Calculated properties

compound & space group & case & method & result \\
\hline
monoclinic Sn5Ge7 & C2, monoclinic & - & PBEsol & volume 24.0 Å³/atom \\
trigonal CuBiSbCl & P3m1, trigonal & under an applied pressure of 1 GPa & LDA & mean electron effective mass 0.28 m_e \\
rhombohedral Li4TaRh3O8 & R-3m, rhombohedral & - & PBEsol & formation energy -1.56 eV/atom \\
trigonal Mo3CrS4Se4 & P3m1, trigonal & - & rVV10 & volume 19.5 Å³/atom \\
trigonal LiSrVF6 & P-31c, trigonal & - & PBE+U & volume 14.3 Å³/atom \\
orthorhombic WMo & Amm2, orthorhombic & +1.5% strain along the [010] axis, no transverse cell relaxation & LDA & theoretical band gap 0.00 eV \\
rhombohedral Sc2YAlO6 & R3, rhombohedral & - & HSE06 & theoretical smallest direct gap 6.268 eV \\
MgSnS2 & P4mm & - & HSE06@PBE & theoretical band gap 1.32 eV \\